crystal, symmetry, system, theory, remark, result
NH3-covered W(110), -, 1.14 nm² cell, rev-vdW-DF2, -, Φ at 7.0 adsorbates per nm² 2.44 eV; average Bader charge per adsorbate at a coverage of 7.0 nm⁻² -0.10 e
gaseous InCl2(OPh)⁺, -, "doublet, cation of: dichloro(phenoxo)indium", ωB97X-D3(BJ), -, Hirshfeld spin population on the phenoxo ligand 0.99
"aqueous conversion of [TeCl4(H2O)2] (octahedral, singlet) to [TeCl4(H2O)] (square pyramidal, singlet)", -, balanced by liquid water, ωB97M-V/SMD//B3LYP-D4 with 12 explicit outer waters and a learned potential's vibrations, not checked against measurements; unsure by about 10 kJ/mol, "standard Gibbs energy change (ΔG°, 25 °C) 5.0 kJ/mol"
Ru at the coincidence-lattice interface between Cu(111) and Si-terminated 3C-SiC(111), -, "most stable site, one solute atom per 0.72 nm², matched at 13:9 surface cells, rotated by 13.9°, SiC strained by -1.4% and -1.4%", r2SCAN, "an idealized interface, with no sites tried inside the SiC", distance between the ruthenium solute and its closest carbon neighbor 2.33 Å; distance between the ruthenium solute and its closest silicon neighbor 2.44 Å; distance between the ruthenium solute and its closest copper neighbor 2.58 Å; QTAIM charge of the Ru solute -0.37 e; Hirshfeld magnetic moment of the Ru solute 0.00 Bohr magnetons; Voronoi polyhedral volume of the Ru solute atom 12.5 Å3
amorphous Al2O3 with 7.2 OH/nm², -, "reaction C3H9OSi* + H* → C3H10OSi at a full inhibitor layer of (dimethylamino)trimethylsilane (bound by SiMe3(NMe2) + H* → SiC3H9* + C2H7N; 2.7 per nm²), 1.11 nm² cell", transition-state theory on HSE06-D3(BJ)//r2SCAN+rVV10, r2SCAN+rVV10 missed its lab check on layers' densities and losses; one patch of a glass that a learned potential made; the slab has a lower form, "log10 of the net rate per site in s⁻¹ at 150 °C, ignoring competing reactions 0.3; log10 of the net rate per site in s⁻¹ at 250 °C, ignoring competing reactions 3.9; log10 of the net rate per site in s⁻¹ at 350 °C, ignoring competing reactions 6.3; log10 of the net rate per site in s⁻¹ at 450 °C, ignoring competing reactions 8.0"
gas-phase dissociative electron attachment e⁻ + Mo(iPrCp)H2 → Mo(iPrCp)H + H⁻, -, -, r2SCAN-D4//ωB97X-D3(BJ), not checked against measurements; a ground state's spin is unsure, 0 K thermochemical limit for the reaction 2.15 eV
CHCHNH(ads) on the mixed Ni–Si termination of NiSi(010) (unit cell edges b < a < c), -, -, rev-vdW-DF2, -, nitrogen–hydrogen bond length in the adsorbate 1.02 Å
the gas-phase dissociative electron attachment e⁻ + CoCp(CO)(PH3) → Co(CO)(PH3) + Cp⁻, -, -, B2GP-PLYP-D3(BJ)//ωB97X-D3(BJ), not checked against measurements; spin-contaminated, 0 K thermochemical limit for the reaction 1.89 eV
substitutional W (on Ti) at the (113) twin interface in Strukturbericht C54 TiSi2, -, "1.4 solute atoms per nm², with a the shortest axis and c the longest", PBEsol + Landauer transport, the same calculation in r2SCAN missed its lab check on pure metals' clean boundaries; the solute hardly binds there; the solute's site lies off the boundary plane; may not be converged, solute-induced increase in specific grain boundary resistance 0.26 fΩ m²; resistance-area product 1.92 fΩ m²; average probability of electron reflection 53.5 %; ballistic Landauer conductance per unit area 0.2791 ×10¹⁵ S/m²
"SiPh(OMe)3 adsorbed on Si(100)-(2×1), with one Cl on each dimer atom", -, "coverage 0.42 per nm², intact", rev-vdW-DF2//r2SCAN+rVV10, not checked against measurements, binding energy to the surface (negative if bound) -0.52 eV
Co(0001) (clean surface), -, "C atom (bonded to O and 2 C, and to Co of the surface; one of 2 alike) of intact adsorbed acetylacetone (enol), coverage 1.19 per nm²", RPBE ΔSCF on r2SCAN+rVV10 geometries, "its lab check passed, but had no case like this", C 1s core-level binding energy relative to EF (calibrated against one experimental peak) 285.40 eV
ScSi, Cmcm, Si vacancy, r2SCAN, not checked against measurements; a lower path may exist, "saddle-point volume minus initial-state volume for a jump along b 15.8 Å3; harmonic transition state theory (hTST) attempt frequency for jumps along b 21 THz; modulus of the imaginary phonon frequency at the saddle-point configuration, jump along [010] 2.1 THz"
Si(001) surface with a 2×1 surface unit cell and H termination, -, "neutral P atom on Si's site, 2.36 nm² cell", rev-vdW-DF2//r2SCAN+rVV10, r2SCAN+rVV10 missed its lab check, "E_seg(9→6), negative = favourable 0.01 eV; segregation energy from the ninth atomic layer to the top atomic layer, with that site's H gone to the gas as ½ H2 (negative if favourable) -0.66 eV"
"Tl-doped Ge (Fd-3m, 3.4×10²⁰ cm⁻³, 0.781 at.% substitutional Tl)", -, "periodic array of neutral dopants, at the undoped r2SCAN lattice, no spin-orbit coupling, conduction band edge taken at L", TASK on r2SCAN geometries, not checked against measurements, "Fermi velocity relative to that of the undoped band, corrected for supercell zone folding 0.96; unfolded spectral weight at the Fermi level 83 %; Tl character of the band at the Fermi surface 4.3 %; band weight on replaced host atom (undoped, at FS) 0.8 %"
underdense amorphous InGaZnO4 of density 4.75 g/cm³, -, "Zn atom (bonded to 3 O; 3.82 Å from the defect) at an O vacancy (charge +2; the missing O was bonded to 3 In and 1 Ga; nearest metals In at 2.0 Å, Ga at 2.2 Å, In at 2.4 Å, In at 2.8 Å and Zn at 3.5 Å)", r2SCAN, such values missed their lab check; a learned potential made the glass, ⁶⁷Zn quadrupolar coupling constant C_Q -45.7 MHz; quadrupole asymmetry parameter η 0.88
cubic LuRu, "Pm-3m, No. 221", "(110) top surface, current in that plane and perpendicular to [001], single crystal with fully diffuse surfaces", r2SCAN + a Boltzmann size-effect model, not checked against measurements; its bulk resistivity comes from a calculation that missed its lab check, "film resistivity ρ at t = 5 nm, T = 295 K 18.0 uOhm cm; film resistivity ρ at t = 10 nm, T = 295 K 12.5 uOhm cm; film resistivity ρ at t = 20 nm, T = 295 K 9.60 uOhm cm"
the gas-phase dissociative ionization e⁻ + MoOCl2 → MoCl2⁺ + O + 2 e⁻, -, -, CCSD(T)//ωB97X-D3(BJ), not checked against measurements; some of this molecule's thresholds have a large triples correction, 0 K thermochemical limit for the reaction 15.41 eV
amorphous In-Ga-Zn oxide (In:Ga:Zn = 1:3:2), -, "O atom (bonded to 1 In, 2 Ga and 1 Zn; 3.81 Å from the defect) at an O vacancy (charge 0; the missing O was bonded to 3 In and 1 Ga; nearest metals Ga at 1.7 Å, In at 2.2 Å, In at 2.5 Å, In at 2.6 Å and Zn at 3.1 Å)", r2SCAN, such values missed their lab check; a learned potential made the glass, ¹⁷O quadrupolar coupling constant C_Q 2.99 MHz; quadrupole asymmetry parameter η 0.68
zinc-blende SiGe, -, "vacancy-carbon pair (V_Si–C_Si), an ordered alloy, charge -1, spin 1/2, about Cs symmetry, nucleus: Si with 4 Ge at 2.39 to 2.50 Å, 4.29 Å from the atom with the most spin, mean of 2 alike", PBEsol on HSE06 geometries, "the ground state is unsure; may be spin-contaminated; rough, as it's sensitive to the k-mesh; the isotropic part lacks core polarization", ²⁹Si a_iso -3.38 MHz; silicon-29 dipolar hyperfine coupling constant (A∥ − A_iso)/2 -1.31 MHz
"aqueous conversion of [Ta(O2)2(OH)3]²⁻ (distorted pentagonal bipyramidal, singlet, ligand bound by 4 O) to [TaO(O2)2(OH)]²⁻ (pentagonal pyramidal, singlet, ligand bound by 4 O)", -, "balanced by liquid water; ligand, in any protonation state: peroxide", r2SCAN-D4/SMD//B3LYP-D4 with no outer waters, not checked against measurements, "standard Gibbs energy change (ΔG°, 25 °C) 10.0 kJ/mol"
Ti3P-type Nb3Si, P42/n, -, rev-vdW-DF2, -, energy above this structure for a polymorph in space group I-4 0.034 eV per atom
gaseous BEtCl, -, name: chloro(ethyl)boron, ωB97X-D3(BJ), -, centre-to-ligand B–C distance 1.558 Å; r(B-Cl) 1.732 Å; bond angle ∠(C–B–Cl) 126 degrees
zinc blende Al0.67Sc0.33N with B on 8.33% of the cation sites, -, "stress-free, one quasi-random Al28Sc16B4N48 cell", r2SCAN+rVV10, not checked against measurements, lattice parameter a 4.491 Å
"Ru(0001), with a quarter layer of O in hcp hollows (2×2)", -, "Cl atom (bonded to Ta, and to Ru of the surface; one of 2 alike) of intact adsorbed TaCl5, coverage 0.99 per nm²", r2SCAN ΔSCF on r2SCAN+rVV10 geometries, not checked against measurements, "Cl 2p3/2 BE shift (adsorbate-free surface's work function added, ref. Ta-bound Cl in TaCl5 gas, 2.32 Å from its non-H neighbor) -1.54 eV; initial-state part of the Cl 2p3/2 shift (relative to Cl bonded to Ta in gaseous TaCl5, 2.32 Å from its heavy neighbour, after adding the adsorbate-free surface's work function) 0.73 eV; final-state (screening) part of the Cl 2p3/2 shift (relative to Cl bonded to Ta in gaseous TaCl5, 2.32 Å from its heavy neighbour, after adding the adsorbate-free surface's work function) -2.27 eV"